Computed values

* SiH2I2 adsorbed on Ni-terminated δ-Ni2Si(100) (axes b < a < c) precovered with 2.9 PF3 per nm², 1.05 nm² cell: rev-vdW-DF2 (remark: this method missed its lab check on clean surfaces; the layer rearranges into a higher form than its reference, and a lower one may exist; a pose with a barely broken bond is lower; an adsorbate has partly split; an adsorbed state may be short-lived; it may split as it lands) energy of adsorption (negative = exothermic) -2.26 eV, change in adsorption energy relative to the clean surface (positive = weaker binding) 0.37 eV
* MoH2Cp2 adsorbed on Mo(321) precovered with 10.8 H per nm², 1.67 nm² cell: optB88-vdW//rev-vdW-DF2 (remark: the same calculation in rev-vdW-DF2 missed its lab check on clean surfaces; an adsorbate's ring lies on the surface, and has nearly left its metal) energy of adsorption (negative = exothermic) -2.66 eV
* CO$_{2}$ adsorbed on Ir(211) with an O precoverage of 9.1 nm⁻², surface cell area 1.09 nm²: rev-vdW-DF2 (remark: this method missed its lab check on clean surfaces; the layer has a lower arrangement that the search missed; the search may have missed a lower arrangement of the layer) energy of adsorption (negative = exothermic) -0.26 eV
* H2 adsorbed on Si-terminated tetragonal WSi2(112) precovered with 9.6 H per nm², 1.24 nm² cell: rev-vdW-DF2 (remark: this method missed its lab check on clean surfaces) energy of adsorption (negative = exothermic) -0.08 eV, change in adsorption energy relative to the clean surface (positive = weaker binding) -0.02 eV
* SiCl$_{3}$F* on NiSi(010) (Ni/Si termination, cell with b < a < c): rev-vdW-DF2 (remark: this method missed its lab check) energy of adsorption (negative = exothermic) -0.38 eV, formation energy (gas-phase reference states: HF, SiH$_{4}$, HCl, H$_{2}$) -4.01 eV
* CoCl2 adsorbed on Al/Co-terminated CoAl(110) precovered with 6.6 H per nm², 0.91 nm² cell: rev-vdW-DF2 (remark: this method missed its lab check on clean surfaces) energy of adsorption (negative = exothermic) -2.74 eV
* MoO2Cl2 adsorbed on Si(100)-(2×1), with one Br on each dimer atom, coverage 0.85 per nm², intact: rev-vdW-DF2//r2SCAN+rVV10 (remark: not checked against measurements; at best metastable, as a reacted form is lower in r2SCAN+rVV10) adsorption energy, defined as E(adsorbate/surface) − E(surface) − E(free adsorbate) -0.28 eV
* CO adsorbed on Ru(0001) with an F precoverage of 11.8 nm⁻², surface cell area 1.02 nm²: rev-vdW-DF2 (remark: this method missed its lab check on clean surfaces) energy of adsorption (negative = exothermic) -1.46 eV, change in adsorption energy relative to the clean surface (positive = weaker binding) 0.57 eV
* SiH$_{2}$I$_{2}$/H:4H-SiC(0001), with each top-layer Si bonded to a single H, molecular adsorption, coverage 1.02 nm⁻²: HSE06-D3//r2SCAN+rVV10 (remark: not checked against measurements) adsorption energy, defined as E(adsorbate/surface) − E(surface) − E(free adsorbate) -0.55 eV
* CH$_{3}$ adsorbed on the Al/Sc-terminated (111) surface of Al$_{3}$Sc at an acetylacetonate precoverage of 2.5 nm⁻², 2.03 nm² cell, acac: acetylacetonate: optB88-vdW//rev-vdW-DF2 (remark: the same calculation in rev-vdW-DF2 missed its lab check on clean surfaces) energy of adsorption (negative = exothermic) -1.98 eV
* Rh(EtCp)(chd) adsorbed on Rh(111) precovered with 5.7 NH per nm², 1.57 nm² cell, chd: 1,3-cyclohexadiene: r2SCAN+rVV10//rev-vdW-DF2 (remark: the same calculation in rev-vdW-DF2 missed its lab check on clean surfaces; the slab's lower magnetic state isn't used) energy of adsorption (negative = exothermic) -1.24 eV
* CO on Al-terminated D0₂₃-ZrAl$_{3}$(110): r2SCAN+rVV10//rev-vdW-DF2 (remark: the same calculation in rev-vdW-DF2 missed its lab check) energy of adsorption (negative = exothermic) -1.06 eV, formation energy relative to CH$_{4}$(g), H$_{2}$O(g) and H$_{2}$(g) 2.01 eV